DFT results

Q: What does r²SCAN give for Ni7Pd in P4/mmm?
A: The net moment is 0.70 μB/atom.